Computed values

Task: estimate the r2SCAN result for Co2Ni3Pt3 [Immm, orthorhombic].
Answer: free-carrier plasma frequency 5.47 eV, r.m.s. Fermi speed 4.12 ×10⁵ m/s, ρλ 8.30 ×10⁻¹⁶ Ω m², minimum unscreened plasma frequency 5.08 eV, largest intraband plasma frequency 5.79 eV and product of resistivity and electron mean free path along the most favourable axis 7.49 ×10⁻¹⁶ Ω m²

Task: estimate the r2SCAN result for Pd4Au3Sn2 [C2/m].
Answer: free-carrier plasma frequency 5.96 eV, r.m.s. Fermi speed 8.86 ×10⁵ m/s, ρλ 12.9 ×10⁻¹⁶ Ω m², minimum unscreened plasma frequency 4.62 eV, largest intraband plasma frequency 7.10 eV and product of resistivity and electron mean free path along the most favourable axis 9.50 ×10⁻¹⁶ Ω m²

Task: estimate the r2SCAN result for Sc5GaGe2 [I4/mcm, tetragonal].
Answer: free-carrier plasma frequency 1.71 eV, r.m.s. Fermi speed 2.27 ×10⁵ m/s, ρλ 42.7 ×10⁻¹⁶ Ω m², minimum unscreened plasma frequency 1.65 eV, largest intraband plasma frequency 1.75 eV and product of resistivity and electron mean free path along the most favourable axis 42.1 ×10⁻¹⁶ Ω m²

Q: What does r2SCAN give for Pt2CuSn [Pmmn, orthorhombic]?
A: The free-carrier plasma frequency is 7.00 eV, the r.m.s. Fermi speed is 9.98 ×10⁵ m/s, the ρλ is 10.2 ×10⁻¹⁶ Ω m², the minimum unscreened plasma frequency is 5.46 eV, the largest intraband plasma frequency is 8.01 eV and the product of resistivity and electron mean free path along the most favourable axis is 7.62 ×10⁻¹⁶ Ω m².

Q: What does r2SCAN give for La2YAl2 [Immm, orthorhombic]?
A: The free-carrier plasma frequency is 3.13 eV, the r.m.s. Fermi speed is 4.27 ×10⁵ m/s, the ρλ is 22.2 ×10⁻¹⁶ Ω m², the minimum unscreened plasma frequency is 2.74 eV, the largest intraband plasma frequency is 3.32 eV and the product of resistivity and electron mean free path along the most favourable axis is 19.7 ×10⁻¹⁶ Ω m².

Q: What does r2SCAN give for EuIrSi3 [I4mm, tetragonal]?
A: The free-carrier plasma frequency is 3.02 eV, the r.m.s. Fermi speed is 3.80 ×10⁵ m/s, the ρλ is 21.6 ×10⁻¹⁶ Ω m², the minimum unscreened plasma frequency is 2.42 eV, the largest intraband plasma frequency is 3.29 eV and the product of resistivity and electron mean free path along the most favourable axis is 18.7 ×10⁻¹⁶ Ω m².

Task: estimate the r2SCAN result for YSc2In [I-4m2].
Answer: free-carrier plasma frequency 2.05 eV, r.m.s. Fermi speed 2.99 ×10⁵ m/s, ρλ 37.3 ×10⁻¹⁶ Ω m², minimum unscreened plasma frequency 1.90 eV, largest intraband plasma frequency 2.33 eV and product of resistivity and electron mean free path along the most favourable axis 29.9 ×10⁻¹⁶ Ω m²

Q: What does r2SCAN give for La3Ga4Si2 [C2/m, monoclinic]?
A: The free-carrier plasma frequency is 3.36 eV, the r.m.s. Fermi speed is 5.85 ×10⁵ m/s, the ρλ is 26.2 ×10⁻¹⁶ Ω m², the minimum unscreened plasma frequency is 2.71 eV, the largest intraband plasma frequency is 3.69 eV and the product of resistivity and electron mean free path along the most favourable axis is 22.3 ×10⁻¹⁶ Ω m².

Q: What does r2SCAN give for Zr4BS3 [Cmmm, orthorhombic]?
A: The free-carrier plasma frequency is 3.67 eV, the r.m.s. Fermi speed is 4.85 ×10⁵ m/s, the ρλ is 19.6 ×10⁻¹⁶ Ω m², the minimum unscreened plasma frequency is 2.59 eV, the largest intraband plasma frequency is 5.05 eV and the product of resistivity and electron mean free path along the most favourable axis is 11.8 ×10⁻¹⁶ Ω m².

Task: estimate the r2SCAN result for RhIrPd2 [R3m, rhombohedral].
Answer: free-carrier plasma frequency 6.20 eV, r.m.s. Fermi speed 4.41 ×10⁵ m/s, ρλ 6.41 ×10⁻¹⁶ Ω m², minimum unscreened plasma frequency 5.53 eV, largest intraband plasma frequency 6.51 eV and product of resistivity and electron mean free path along the most favourable axis 5.71 ×10⁻¹⁶ Ω m²

Q: What does r2SCAN give for MgSc2Zr3N6 [C2/m, monoclinic]?
A: The free-carrier plasma frequency is 5.13 eV, the r.m.s. Fermi speed is 7.71 ×10⁵ m/s, the ρλ is 14.8 ×10⁻¹⁶ Ω m², the minimum unscreened plasma frequency is 4.98 eV, the largest intraband plasma frequency is 5.37 eV and the product of resistivity and electron mean free path along the most favourable axis is 13.6 ×10⁻¹⁶ Ω m².

Q: What does r2SCAN give for BaFe3As3 [P21/m, monoclinic]?
A: The free-carrier plasma frequency is 2.31 eV, the r.m.s. Fermi speed is 4.21 ×10⁵ m/s, the ρλ is 42.4 ×10⁻¹⁶ Ω m², the minimum unscreened plasma frequency is 0.97 eV, the largest intraband plasma frequency is 3.70 eV and the product of resistivity and electron mean free path along the most favourable axis is 17.5 ×10⁻¹⁶ Ω m².